Computed values

CuS$_8$Sc$_5$ (space group #216), neutral copper antisite on the sulfur site (Cu$_{S}$) (next to 1 Cu and 3 Sc), 28-atom cell by HSE06 hybrid DFT → calculated widest band gap in the vicinity of the Fermi level 2.063 eV, calculated HOMO-LUMO gap 0.000 eV
IrMg$_4$Zn (space group #87), rhodium on the iridium site (Rh$_{Ir}$), 1 in 10 by r2SCAN meta-GGA → average DOS within approximately ±0.4 eV of the Fermi level 0.405 states/eV per atom
SnPtSe4 (space group P-3m1), neutral Se vacancy (site 1 of 4), 48-atom cell by HISS → calculated HOMO-LUMO gap 0.053 eV
Mg2Y (space group I41/amd), (001) surface, 6.9 Å film by DFT-LDA → work function 3.06 eV
SSb$_3$Te$_2$ (space group #164), neutral boron interstitial (B$_{i}$), 48-atom cell by SCAN+rVV10 (remark: doubtful) → total spin moment m$_s$ of the cell 0.045 Bohr magnetons, highest spin magnetic moment among all atomic sites 0.005 Bohr magnetons
InSbSn (space group #186), magnesium on the indium site (Mg$_{In}$), 25% Mg by DFT (PBEsol) → average DOS within approximately ±0.4 eV of the Fermi level 0.367 states/eV per atom
BaAl4 (space group I4/mmm), K substituting for Ba, 20% K by r2SCAN meta-GGA → average DOS within approximately ±0.4 eV of the Fermi level 0.239 states/eV per atom
Cd$_4$HgS$_4$Se (space group #44), (010)-oriented surface, 6.3 Å film by DFT (PBEsol) → surface formation energy 0.40 J/m2